In$_{3}$AlN$_{3}$As (space group P3m1, trigonal); DFT-PBEsol; formation energy -0.1 eV per atom
niobium phosphide (space group Fm$\bar{3}$m, cubic); DFT-PBE; formation energy -0.6 eV per atom